Q: What does r2SCAN+rVV10 give for PS$_4$Tl$_3$ (space group No. 62)?
A: The valence-band separation E$_{v1}$ − E$_{v2}$ is 0.00 eV.

Q: What does r2SCAN+rVV10 give for the Mössbauer signal from 193Ir nuclei in I$_4$Ir (space group No. 12)?
A: The isomeric shift of iridium referred to Ir metal is -1.45 mm/s.